First-principles data

When Al4 As1 In1 P4 (space group R3m) (+2% uniaxial strain along [1-100], other dimensions held) is calculated with r²SCAN (remark: without LO-TO splitting), the highest optical phonon frequency at Γ is 464 cm^-1.
We ran r²SCAN on In1 Y2 (space group P6₃/mmc) (+2.4% uniaxial strain along [1-100]) (remark: without LO-TO splitting) and found that its highest optical phonon frequency at Γ is 166 cm^-1.
When ordered Ba₀.₇₅Ca₀.₂₅Te (space group P4/mmm) is calculated with r2SCAN+D3(BJ), the mean clamped-ion dielectric constant is 5.464 and the direction-averaged n(0) is 2.338.
We ran PET-OMat-S (machine-learned potential) on Au1 C2 K1 (space group P4₂/mmc) and found that its softest optical mode frequency at q = 0 (negative if unstable) is 25.13 cm^-1.
When IrCuAl2 (space group P4/mmm) is calculated with GAM, the softest optical mode frequency at q = 0 (negative if unstable) is 139.7 cm^-1.
When Ag1 Al1 S2 (space group P3m1) is calculated with GGA-PBEsol (remark: without LO-TO splitting), the highest optical phonon frequency at Γ is 445 cm^-1.
When RuNiSn4 (space group R-3m) is calculated with GGA-PBEsol, the density of states within about 0.2 eV of the Fermi energy is 0.492 states/eV per atom, the Hill shear modulus is 34.78 GPa, the Young's modulus (Voigt–Reuss–Hill average) is 94.12 GPa, the C11 is 146.1 GPa, the C12 is 84.66 GPa and the C13 is 85.75 GPa.
When Al2 Ga1 Zr1 (space group I4/mmm) is calculated with PET-OMat-S (machine-learned potential) (remark: without LO-TO splitting), the highest optical phonon frequency at Γ is 295 cm^-1.
We ran DFT-LDA on In4PAs2Sb (space group P-4m2) and found that its formation energy is -0.17 eV per atom.
We ran GGA-PBEsol on O6 Pb1 Sn2 Sr1 (space group R3) (-1.6% uniaxial strain along [0001]) (remark: without LO-TO splitting) and found that its highest optical phonon frequency at Γ is 586 cm^-1.
We ran r²SCAN on W2CuRh (space group Pmm2) and found that its density of states within about 0.2 eV of the Fermi energy is 0.621 states/eV per atom, its average Fermi velocity is 4.375 10⁵ m/s, its Drude plasma energy ħω_p averaged over directions is 5.245 eV and its direction-averaged resistivity scaling figure of merit (ρ0λ) is 9.329 10⁻¹⁶ Ω m².
We ran r²SCAN on Ge1 Pt1 Ru1 Si1 (space group Pmc2₁) and found that its theoretical band gap is 0.00 eV.
When B6 Ti2 Zr1 (space group R3̄m) (on the lattice of Ti2GaB6) is calculated with DFT-LDA, the theoretical band gap is 0.00 eV.
We ran AFQMC on Al2 As1 B4 P5 (space group Cm) and found that its cohesive energy Ec is 4.609 eV per atom.
When beta-As₂Te₃ (space group R3̄m) (-4.5% uniaxial strain along [0001], other dimensions held) is calculated with r2SCAN+D3(BJ), the mean nearest-neighbor separation is 2.845 Å, the shortest bond length from As to its first coordination sphere is 2.818 Å and the first-shell As bond distance (max.) is 2.951 Å.
We ran GGA-PBEsol on Au2 Cs1 K2 P2 Rb1 (space group Pm) and found that its S-wave velocity of the polycrystalline material is 1.233 km s⁻¹ and its Debye temperature from elastic wave velocities is 132.9 K.
When Au1 Ga1 Te2 (space group I4̄2d) is calculated with GGA-PBEsol, the softest optical mode frequency at q = 0 (negative if unstable) is 24.32 cm^-1.
We ran r2SCAN+SOC on Cl2 F2 K1 Mn1 (space group P4/mmm) and found that its theoretical band gap is 0.00 eV.
We ran TASK on Cs2SrMnI4Br2 (space group I4/mmm) (remark: doubtful) and found that its effective mass of electrons is 2.00 mₑ.
When CaVO3 (space group Cmcm) is calculated with DFT-LDA, the magnetization M is 0.20 Bohr magnetons per atom.
We ran r²SCAN on Ca6 S5 Se1 (space group C2/m) (at 4 GPa) and found that its volume per atom is 22.2 Å3/atom.
When O6 Pb1 Ti1 Zn2 (space group R3) is calculated with PBE0+SOC, the C33 is 258.4 GPa, the C44 is 61.46 GPa, the Poisson's ratio (Voigt–Reuss–Hill average) is 0.331, the aggregate compressional wave velocity VP is 6.194 km s⁻¹, the S-wave velocity of the polycrystalline material is 3.117 km s⁻¹ and the Debye temperature from elastic wave velocities is 465.9 K.
We ran r²SCAN on As1 S1 Ta1 (space group P2₁/c) and found that its density of states within about 0.4 eV of the Fermi energy is 0.521 states/eV per atom.
When Sc3Br2ClI6 (space group Cm) is calculated with rVV10 (remark: doubtful), the direction-averaged hole mass mh (harmonic mean) is 1.891 mₑ.